DFT results

| Formula | Space group | System | Theory | E_strain [meV per atom] | σ (uniaxial, tension positive) [GPa] |
|---|---|---|---|---|---|
| In3AlN4 | C2/m | +2% uniaxial strain along [010] | PBE | 3.745 | 5.093 |